Computed values

crystal	system	functional	remark	isotropic ⁹¹Zr hyperfine coupling a [MHz]
m-O₂Zr	complex of germanium substituting for zirconium and aluminum substituting for zirconium, charge 0, spin 1/2, about C1 symmetry, nucleus: Zr with 7 O at 2.03 to 2.29 Å, 2.21 Å from the atom with the most spin	r2SCAN on HSE06 geometries	a lower, rearranged state exists; the isotropic part is numerically unsure by about 3 MHz; the isotropic part lacks core polarization; in a test radical the isotropic part was over 25% off the all-electron value	4.17